Calculated properties

Sc2ZrNi3Al3 (space group Amm2) by r²SCAN -> modulus of the zirconium nuclear quadrupole coupling e²Qq/h 16.4 MHz, maximum zirconium nuclear quadrupole resonance (NQR) frequency 4.54 MHz
LaCoAs2 (space group P4/nmm) by r²SCAN -> modulus of the cobalt nuclear quadrupole coupling e²Qq/h 27.9 MHz, maximum cobalt nuclear quadrupole resonance (NQR) frequency 5.88 MHz
Na2EuIO6 (space group P2_1/c) by r²SCAN -> modulus of the iodine nuclear quadrupole coupling e²Qq/h 17.6 MHz, maximum iodine nuclear quadrupole resonance (NQR) frequency 5.04 MHz
SrCaGa2Sn2 (space group P63/mmc) by r²SCAN -> modulus of the calcium nuclear quadrupole coupling e²Qq/h 0.707 MHz, maximum calcium nuclear quadrupole resonance (NQR) frequency 0.152 MHz, EFG tensor eigenvalue V_zz for Ga 3.55 ×10²¹ V/m², quadrupole asymmetry parameter for gallium 0.00, modulus of the gallium nuclear quadrupole coupling e²Qq/h 14.7 MHz, maximum gallium nuclear quadrupole resonance (NQR) frequency 7.34 MHz